Calculated properties

InGaZnO₄ in the amorphous state, O atom (bonded to 1 In and 2 Ga at 1.87 to 2.15 Å), quenched sample no. 1, free of defects
functional: HSE06 on r2SCAN geometries
remark: such values missed their lab check; a learned potential made the glass
electric quadrupole coupling constant C_Q of the O-17 nucleus: 5.71 MHz